Calculated properties

Task: estimate the LAK on r2SCAN geometries result for an O atom (bonded to 2 Ga at 1.82 to 1.83 Å) in Ga-Zn-O in the amorphous phase (Ga:Zn at. ratio 1:1) (defect-free quenched configuration #8) (remark: such values missed their lab check; a learned potential made the glass; the sign means little, as η is near 1).
Answer: quadrupole coupling C_Q of ¹⁷O -4.57 MHz

Task: estimate the DFT-r2SCAN result for an O atom (bonded to 2 Ga and 1 Zn; 3.20 Å from the defect) (the higher in coupling of 2 such) at an O vacancy (charge +2; the missing O was bonded to 3 Ga; nearest metals Ga at 1.9 Å, Ga at 1.9 Å, Ga at 2.1 Å, Ga at 3.2 Å and Zn at 3.5 Å) in Ga-Zn-O in the amorphous phase (Ga:Zn at. ratio 2:1) (remark: such values missed their lab check; a learned potential made the glass; includes a lasting rearrangement of the glass).
Answer: quadrupole coupling C_Q of ¹⁷O 5.36 MHz and field-gradient asymmetry η 0.53

Q: What does LAK on r2SCAN geometries give for an O atom (bonded to 3 Ga; 3.69 Å from the defect) at an O vacancy holding one H (charge +1; as H on metal; the missing O was bonded to 2 Ga and 1 Zn; nearest metals Ga at 1.7 Å, Ga at 2.2 Å, Zn at 2.7 Å, Ga at 2.9 Å and Ga at 3.5 Å) in amorphous oxide with a metal composition of In:Ga:Zn = 1:4:1 (remark: such values missed their lab check; a learned potential made the glass)?
A: The quadrupole coupling C_Q of ¹⁷O is 5.05 MHz.

Task: estimate the HSE06 on r2SCAN geometries result for an O atom (bonded to 3 Ga; 3.09 Å from the defect) at an O vacancy holding one H (charge -1; as H on metal; the missing O was bonded to 2 In and 1 Zn; nearest metals In at 1.8 Å, In at 1.9 Å, Zn at 2.2 Å, Ga at 3.3 Å and Zn at 3.5 Å) in amorphous InGaZnO₄ cooled from the melt at 3 K/ps (remark: such values missed their lab check; a learned potential made the glass; it may ionize in a larger cell; metals trap two of the electrons, and in HSE06 such forms are almost never as stable as charge +1).
Answer: quadrupole coupling C_Q of ¹⁷O 5.48 MHz

Q: What does HSE06 on r2SCAN geometries give for an O atom (bonded to 1 In, 1 Ga and 1 Zn; 3.28 Å from the defect) at an O vacancy with one H 3.9 Å away (charge -1; as H on metal; the missing O was bonded to 1 In, 2 Ga and 1 Zn; the metals nearest to the vacant site are Ga at 1.8 Å, In at 2.0 Å, In at 2.2 Å, Zn at 2.5 Å and In at 3.2 Å) in amorphous In-Ga-Zn oxide (In:Ga:Zn = 1:2:1) (remark: such values missed their lab check; a learned potential made the glass; the structure isn't a minimum in HSE06; metals trap two of the electrons, and in HSE06 such forms are almost never as stable as charge +1)?
A: The quadrupole coupling C_Q of ¹⁷O is 5.18 MHz.

Task: estimate the DFT-r2SCAN result for an O atom (bonded to 1 In, 1 Ga and 1 Zn; 3.74 Å from the defect) at interstitial H (charge -1; as H on metal; nearest metals Zn at 1.7 Å, In at 2.0 Å, Zn at 2.8 Å, In at 3.3 Å and Zn at 3.4 Å) in amorphous oxide with a metal composition of In:Ga:Zn = 1:1:4 (remark: such values missed their lab check; a learned potential made the glass; usually not the lowest form at this charge).
Answer: quadrupole coupling C_Q of ¹⁷O 4.67 MHz and field-gradient asymmetry η 0.66

Task: estimate the DFT-r2SCAN result for an O atom (bonded to 2 In and 1 Ga; 3.79 Å from the defect) at an O vacancy with one H 3.7 Å away (charge +1; as H on metal; the missing O was bonded to 3 In and 1 Zn; the metals nearest to the vacant site are Zn at 1.6 Å, In at 2.1 Å, In at 2.6 Å, Zn at 3.0 Å and In at 3.0 Å) in amorphous oxide with a metal composition of In:Ga:Zn = 5:1:3 (remark: such values missed their lab check; a learned potential made the glass).
Answer: quadrupole coupling C_Q of ¹⁷O 3.66 MHz and field-gradient asymmetry η 0.66

Q: What does DFT-r2SCAN give for an O atom (bonded to 1 In and 3 Ga; to 1 In and 2 Ga without the defect; 2.46 Å from the defect) at interstitial H (charge -1; as H on metal; nearest metals Ga at 1.9 Å, In at 1.9 Å, Ga at 3.0 Å, Ga at 3.2 Å and Ga at 3.5 Å) in In-Ga-O in the amorphous phase (In:Ga at. ratio 1:5) (remark: such values missed their lab check; a learned potential made the glass; usually not the lowest form at this charge)?
A: The quadrupole coupling C_Q of ¹⁷O is 4.56 MHz and the field-gradient asymmetry η is 0.43.

Task: estimate the HSE06 on r2SCAN geometries result for an O atom (bonded to 4 In; 2.73 Å from the defect) at an O vacancy holding two H (charge 0; as two H on metals; the missing O was bonded to 3 In; nearest metals In at 1.9 Å, In at 2.1 Å, In at 2.3 Å, In at 3.1 Å and Ga at 3.4 Å) in amorphous oxide with a metal composition of In:Ga:Zn = 2:1:1 (remark: such values missed their lab check; a learned potential made the glass; the sign means little, as η is near 1).
Answer: quadrupole coupling C_Q of ¹⁷O 3.35 MHz

Q: What does r2SCAN with semicore states give for an O atom (bonded to 1 In, 1 Ga and 2 Zn at 1.89 to 2.18 Å) in amorphous In-Ga-Zn oxide (In:Ga:Zn = 2:1:3) (defect-free, quenched sample 4) (remark: such values missed their lab check; a learned potential made the glass)?
A: The quadrupole coupling C_Q of ¹⁷O is -2.79 MHz.

Task: estimate the LAK on r2SCAN geometries result for an O atom (bonded to 1 In and 3 Ga; 3.69 Å from the defect) at an O vacancy (charge +2; the missing O was bonded to 1 In and 2 Ga; nearest metals Ga at 2.1 Å, In at 2.2 Å, Ga at 2.6 Å, Ga at 2.8 Å and In at 3.6 Å) in In-Ga-O in the amorphous phase (In:Ga at. ratio 2:1) (remark: such values missed their lab check; a learned potential made the glass; includes a lasting rearrangement of the glass).
Answer: quadrupole coupling C_Q of ¹⁷O 3.85 MHz

Q: What does HSE06 on r2SCAN geometries give for an O atom (bonded to 1 In, 1 Ga and 2 Zn; 3.50 Å from the defect) at an O vacancy with one H 3.9 Å away (charge -1; as H on metal; the missing O was bonded to 1 Ga and 3 Zn; the metals nearest to the vacant site are Ga at 1.6 Å, Zn at 1.6 Å, Ga at 2.0 Å, Ga at 3.2 Å and Ga at 3.3 Å) in amorphous oxide with a metal composition of In:Ga:Zn = 1:3:2 (remark: such values missed their lab check; a learned potential made the glass; it may ionize in a larger cell; metals trap two of the electrons, and in HSE06 such forms are almost never as stable as charge +1)?
A: The quadrupole coupling C_Q of ¹⁷O is -1.36 MHz.

Q: What does DFT-r2SCAN give for an O atom (bonded to 4 In; 2.46 Å from the defect) at interstitial H (charge +1; as a hydroxyl; nearest metals In at 2.6 Å, Zn at 2.6 Å, In at 2.7 Å, In at 2.7 Å and In at 3.0 Å) in amorphous In-Zn oxide (In:Zn = 2:1) (remark: such values missed their lab check; a learned potential made the glass; includes a lasting rearrangement of the glass)?
A: The quadrupole coupling C_Q of ¹⁷O is -1.98 MHz and the field-gradient asymmetry η is 0.74.

Task: estimate the DFT-r2SCAN result for an O atom (bonded to 2 Ga and 1 Zn; to 1 In, 2 Ga and 1 Zn without the defect; 3.46 Å from the defect) at interstitial H (charge -1; as a hydroxyl; nearest metals Ga at 2.5 Å, In at 2.6 Å, Zn at 2.6 Å, Zn at 3.0 Å and In at 3.1 Å) in amorphous oxide with a metal composition of In:Ga:Zn = 3:2:1 (remark: such values missed their lab check; a learned potential made the glass; it may ionize in a larger cell; metals trap two of the electrons, and in HSE06 such forms are almost never as stable as charge +1; includes a lasting rearrangement of the glass).
Answer: quadrupole coupling C_Q of ¹⁷O 3.32 MHz and field-gradient asymmetry η 0.68

Task: estimate the DFT-r2SCAN result for an O atom (bonded to 2 In and 1 Ga; 3.97 Å from the defect) at interstitial H (charge +1; as a hydroxyl; nearest metals Ga at 2.5 Å, In at 2.6 Å, Ga at 2.6 Å, In at 2.7 Å and In at 2.9 Å) in In-Ga-O in the amorphous phase (In:Ga at. ratio 1:2) (remark: such values missed their lab check; a learned potential made the glass).
Answer: quadrupole coupling C_Q of ¹⁷O 3.53 MHz and field-gradient asymmetry η 0.74

Q: What does HSE06 on r2SCAN geometries give for an O atom (bonded to 3 In and 1 Zn; 3.87 Å from the defect) at an O vacancy with one H 2.0 Å away (charge -1; as H on metal; the missing O was bonded to 1 In and 3 Zn; the metals nearest to the vacant site are In at 1.6 Å, Zn at 1.9 Å, Zn at 2.1 Å, Zn at 2.6 Å and Zn at 3.3 Å) in In-Zn-O in the amorphous phase (In:Zn at. ratio 1:1) (remark: such values missed their lab check; a learned potential made the glass; it may ionize in a larger cell; metals trap two of the electrons, and in HSE06 such forms are almost never as stable as charge +1)?
A: The quadrupole coupling C_Q of ¹⁷O is -2.57 MHz.